unsupported 8-cation-layer HfO2 (011) slab cleaved from the antipolar Pbca phase, indexed with a = 10.0 Å, b = 5.2 Å, c = 5.0 Å, coverage of 6 H2O per 72 Å² on each surface by r2SCAN+rVV10 (remark: not checked against measurements) → average cation Bader charge in cation layer 1 from the surface (averaged over both surfaces) 2.66 e, average cation Bader charge in cation layer 2 from the surface (averaged over both surfaces) 2.66 e, average cation Bader charge in cation layer 3 from the surface (averaged over both surfaces) 2.66 e, average cation Bader charge in cation layer 4 from the surface (averaged over both surfaces) 2.66 e
freestanding Hf0.5Zr0.5O2 membrane with (101) faces and 8 cation layers, derived from the polar oIII polymorph (Pca2_1), polar axis: c, ordering: alternate Hf and Zr planes, adsorbate loading per face: 3 HF per 37 Å² by r2SCAN+rVV10 (remark: not checked against measurements; it may have no barrier to the lower form; only metastable) → layer-averaged cation Bader charge (cation layer 1, numbered from the positive face of the polarisation) 2.72 e, layer-averaged cation Bader charge (cation layer 2, numbered from the positive face of the polarisation) 2.67 e, layer-averaged cation Bader charge (cation layer 3, numbered from the positive face of the polarisation) 2.67 e, layer-averaged cation Bader charge (cation layer 4, numbered from the positive face of the polarisation) 2.67 e, layer-averaged cation Bader charge (cation layer 5, numbered from the positive face of the polarisation) 2.68 e, layer-averaged cation Bader charge (cation layer 6, numbered from the positive face of the polarisation) 2.67 e